Calculated properties

We ran r²SCAN+SOC on Ba2Au4Ga3Sb (P-4m2) and found that its DOS near E_F (about ±0.4 eV) is 0.457 states/eV per atom.